Computed values

With rev-vdW-DF2, we obtain for a sheet of NbSeTe (P-3m1) (3 layers) a density of electronic states g(E) within roughly 0.2 eV on either side of the Fermi level of 0.989 states/eV per atom.

Calculations on IrCu2Al3 (Cmmm) with optB88-vdW yield a density of electronic states g(E) within roughly 0.2 eV on either side of the Fermi level of 0.248 states/eV per atom.

With GGA-PBE, we obtain for the (11-20) surface of C3Si5 (R3m) (7.9 Å film) a density of electronic states g(E) within roughly 0.2 eV on either side of the Fermi level of 0.290 states/eV per atom.

With GGA-PBEsol, we obtain for a (001)-oriented film of Pd (approximately 10 Å thick) a density of electronic states g(E) within roughly 0.2 eV on either side of the Fermi level of 2.043 states/eV per atom.

Calculations on InAl₂N₂P (P3m1) with AM05 yield a density of electronic states g(E) within roughly 0.2 eV on either side of the Fermi level of 0.067 states/eV per atom.

Calculations on the (010) surface of Ta2AsP (Imm2) (5.1 Å film) with GGA-PBE yield a density of electronic states g(E) within roughly 0.2 eV on either side of the Fermi level of 0.810 states/eV per atom.

Calculations on the (1 0 0) face of Mo₃Ag₂ (C2/m) (20.4 Å thick film) with rev-vdW-DF2 yield a density of electronic states g(E) within roughly 0.2 eV on either side of the Fermi level of 0.699 states/eV per atom.

Calculations on a (001)-oriented film of WGeSi (thickness ≈ 12 Å, indexed as {101} in the underlying tetragonal cell, Ta substituted for the outermost Ge) with DFT-LDA yield a density of electronic states g(E) within roughly 0.2 eV on either side of the Fermi level of 0.485 states/eV per atom.

With GGA-PBEsol, we obtain for the (1 0 0) face of HfCoNiSi₂ (I4̄m2) (5.5 Å thick film) a density of electronic states g(E) within roughly 0.2 eV on either side of the Fermi level of 0.969 states/eV per atom.

With r²SCAN, we obtain for an isolated sheet of TaSTe (R3m) (2L) a density of electronic states g(E) within roughly 0.2 eV on either side of the Fermi level of 0.703 states/eV per atom.

Calculations on the (0 1 0) face of TiCoSi (Pnma) (5.5 Å thick film) with DFT-LDA yield a density of electronic states g(E) within roughly 0.2 eV on either side of the Fermi level of 0.769 states/eV per atom.

Calculations on the (1 1 0) face of TlBi (F4̄3m) (19.4 Å thick film) with GGA-PBEsol (remark: doubtful: the cells may differ in a second way, such as a distortion that only some of them made, so their differences needn't come from the stated change) yield a density of electronic states g(E) within roughly 0.2 eV on either side of the Fermi level of 0.201 states/eV per atom.

Calculations on an isolated sheet of NbMoS₄ (Cm) (3L) with PBE+D3(BJ) yield a density of electronic states g(E) within roughly 0.2 eV on either side of the Fermi level of 0.520 states/eV per atom.

Calculations on the (010) surface of Nb2WMo (Cmmm) (4.5 Å film) with r²SCAN yield a density of electronic states g(E) within roughly 0.2 eV on either side of the Fermi level of 1.031 states/eV per atom.

With GGA-PBE, we obtain for the (0 1 0) face of FeSb₂ (Pnnm) (9.8 Å thick film) a density of electronic states g(E) within roughly 0.2 eV on either side of the Fermi level of 0.776 states/eV per atom, a spin polarization ratio near the Fermi energy of -33.73 % and a highest spin moment of any atom of 2.015 μ_B.

With GGA-PBE, we obtain for a (001)-oriented film of PtAs₂ (approximately 11 Å thick) a density of electronic states g(E) within roughly 0.2 eV on either side of the Fermi level of 0.415 states/eV per atom.

With GGA-PBEsol, we obtain for a (111) film of Ag3In (about 10 Å thick, with Li for the outermost Ag) a density of electronic states g(E) within roughly 0.2 eV on either side of the Fermi level of 0.588 states/eV per atom.

Calculations on the (0 0 1) face of rock-salt TiN (6.3 Å thick film) with GGA-PBEsol yield a density of electronic states g(E) within roughly 0.2 eV on either side of the Fermi level of 0.388 states/eV per atom.

Calculations on the (001) surface of TaGe2 (Fddd) (6.7 Å film) with GGA-PBEsol yield a density of electronic states g(E) within roughly 0.2 eV on either side of the Fermi level of 0.949 states/eV per atom.

Calculations on a (100)-oriented film of BaSi (t ≈ 8 Å, outermost Ba atoms replaced with Ca) with GGA-PBE yield a density of electronic states g(E) within roughly 0.2 eV on either side of the Fermi level of 0.672 states/eV per atom.

With GGA-PBE, we obtain for a (001) film of MnB (about 8 Å thick, with Cr for the outermost Mn) a density of electronic states g(E) within roughly 0.2 eV on either side of the Fermi level of 0.703 states/eV per atom, a spin polarization ratio near the Fermi energy of 36.07 % and a highest spin moment of any atom of 1.828 μ_B.

Calculations on the (100) surface of D022-TiGa3 (I4/mmm) (5.6 Å film) with GGA-PBEsol yield a density of electronic states g(E) within roughly 0.2 eV on either side of the Fermi level of 0.829 states/eV per atom.

With PBE+D3(BJ), we obtain for HfSnSe₂Te₂ (Pm) a density of electronic states g(E) within roughly 0.2 eV on either side of the Fermi level of 0.274 states/eV per atom.

With vdW-DF-cx, we obtain for the (0 1 0) face of VWSi₄ (Cmmm) (15.6 Å thick film) a density of electronic states g(E) within roughly 0.2 eV on either side of the Fermi level of 0.526 states/eV per atom.

With GGA-PBEsol, we obtain for the (1 0 0) face of MnP-type NiSi (Pnma) (7.7 Å thick film) a density of electronic states g(E) within roughly 0.2 eV on either side of the Fermi level of 0.572 states/eV per atom.

Calculations on the (1 1 0) face of bcc Fe (4.0 Å thick film) with GGA-PBE yield a density of electronic states g(E) within roughly 0.2 eV on either side of the Fermi level of 1.185 states/eV per atom, a spin polarization ratio near the Fermi energy of -58.84 % and a highest spin moment of any atom of 2.624 μ_B.

With revPBE+D3(BJ), we obtain for the (1 1 0) face of rock-salt InN (4.9 Å thick film) a density of electronic states g(E) within roughly 0.2 eV on either side of the Fermi level of 0.367 states/eV per atom.

Calculations on the (0001) face of hexagonal close-packed Ru (8.5 Å thick film) with GGA-PBE yield a density of electronic states g(E) within roughly 0.2 eV on either side of the Fermi level of 1.206 states/eV per atom.

Calculations on a (0001)-oriented film of Fe₃Co₂ (thickness ≈ 8 Å, indexed as {111} in the underlying cubic cell, Pd substituted for the outermost Co) with GGA-PBE yield a density of electronic states g(E) within roughly 0.2 eV on either side of the Fermi level of 0.957 states/eV per atom, a spin polarization ratio near the Fermi energy of -75.71 % and a highest spin moment of any atom of 2.909 μ_B.

With GGA-PBEsol, we obtain for the (0 1 0) face of NiCu₃ (C2/m) (7.5 Å thick film) (remark: doubtful) a density of electronic states g(E) within roughly 0.2 eV on either side of the Fermi level of 0.459 states/eV per atom.

With RPBE, we obtain for the (1 0 0) face of ordered NiGe₀.₅Si₀.₅ (Pmn2₁) (6.8 Å thick film) a density of electronic states g(E) within roughly 0.2 eV on either side of the Fermi level of 0.456 states/eV per atom.

Calculations on the (001) surface of Hf2Cd (I4/mmm) (13.7 Å film) with DFT-LDA yield a density of electronic states g(E) within roughly 0.2 eV on either side of the Fermi level of 1.173 states/eV per atom.